Simulation summary

| Crystal | Symmetry | System | Functional | Result |
|---|---|---|---|---|
| monoclinic WP2 | - | -3% isotropic strain within the (100) plane | DFT-r2SCAN | maximum first-shell bond length around phosphorus 2.743 Å; perpendicular strain ε⊥ along the (100) normal 1.844 % |
| In4AlP4Sb | No. 44 | - | DFT-HSE06 | maximum first-shell bond length around phosphorus 2.569 Å |
| Sr2Ru4Si2AsP | No. 38 | uniaxial [010] strain of -1% | DFT-r2SCAN | maximum first-shell bond length around phosphorus 2.304 Å; mean ε_trans 0.281 % |
| B4PAsSb2 | No. 25 | at 12 GPa | DFT-r2SCAN | maximum first-shell bond length around phosphorus 1.997 Å; change in cell volume -7.788 % |
| AgCu2PS4 | Pmn21 | - | DFT-r2SCAN | maximum first-shell bond length around phosphorus 2.082 Å |
| TaNbAsP | No. 7 | +1.5% isotropic strain within the (010) plane | DFT-r2SCAN | maximum first-shell bond length around phosphorus 2.646 Å; perpendicular strain ε⊥ along the (010) normal -0.635 % |
| AuPS2 | No. 6 | +1% isotropic strain within the (100) plane | HSE06+D3 | maximum first-shell bond length around phosphorus 2.282 Å; perpendicular strain ε⊥ along the (100) normal -0.806 % |
| Ag2VPO6 | No. 12 | at 2 GPa | DFT-r2SCAN | maximum first-shell bond length around phosphorus 1.543 Å; change in cell volume -2.608 % |
| B4P2AsSb | No. 25 | at 10 GPa | DFT-r2SCAN | maximum first-shell bond length around phosphorus 1.977 Å; change in cell volume -6.014 % |
| Al6P5As | No. 21 | at 2 GPa | DFT-r2SCAN | maximum first-shell bond length around phosphorus 2.361 Å; change in cell volume -2.138 % |
| PS | No. 15 | at 2 GPa | HSE06+D3 | maximum first-shell bond length around phosphorus 2.324 Å; change in cell volume -15.12 % |
| CdSnPAs | No. 24 | -1% isotropic strain within the (100) plane | DFT-r2SCAN | maximum first-shell bond length around phosphorus 2.574 Å; perpendicular strain ε⊥ along the (100) normal 1.138 % |
| Mg2PN3 | Cmc21 | +0.5% uniaxial strain along [001] | DFT-r2SCAN | maximum first-shell bond length around phosphorus 1.698 Å; mean ε_trans -0.132 % |
| IrSbP | No. 14 | -3% isotropic strain within the (001) plane | DFT-r2SCAN | maximum first-shell bond length around phosphorus 2.506 Å; perpendicular strain ε⊥ along the (001) normal 1.710 % |
| MoP2 | No. 12 | -3% isotropic strain within the (001) plane | DFT-r2SCAN | maximum first-shell bond length around phosphorus 2.705 Å; perpendicular strain ε⊥ along the (001) normal 1.884 % |
| In2Al3As3P2 | No. 44 | at 6 GPa | DFT-r2SCAN | maximum first-shell bond length around phosphorus 2.482 Å; change in cell volume -6.805 % |
| orthorhombic WP | - | +2% isotropic strain within the (010) plane | DFT-r2SCAN | maximum first-shell bond length around phosphorus 2.867 Å; perpendicular strain ε⊥ along the (010) normal -1.481 % |
| C4F12P2 | P-1 | at 1 GPa | r2SCAN+D3(BJ) | maximum first-shell bond length around phosphorus 1.910 Å; change in cell volume -7.434 % |
| white P | No. 2 | at 1 GPa | r2SCAN+D3(BJ) | maximum first-shell bond length around phosphorus 2.195 Å; change in cell volume -7.582 % |
| VP4 | No. 15 | -0.8% isotropic strain within the (100) plane | DFT-r2SCAN | maximum first-shell bond length around phosphorus 2.412 Å; perpendicular strain ε⊥ along the (100) normal 0.387 % |
| InAl3P2As2 | No. 38 | uniaxial [100] strain of +1.2% | DFT-r2SCAN | maximum first-shell bond length around phosphorus 2.539 Å; mean ε_trans -0.303 % |
| B5N3PAs | No. 44 | - | DFT-HSE06 | maximum first-shell bond length around phosphorus 1.879 Å |
| B3N2P | Imm2 | +1.2% biaxial strain in the (100) plane | DFT-PBEsol | maximum first-shell bond length around phosphorus 1.936 Å; perpendicular strain ε⊥ along the (100) normal -0.320 % |
| AlGaNP | No. 1 | uniaxial [100] strain of +0.75% | DFT-r2SCAN | maximum first-shell bond length around phosphorus 2.357 Å; mean ε_trans -0.187 % |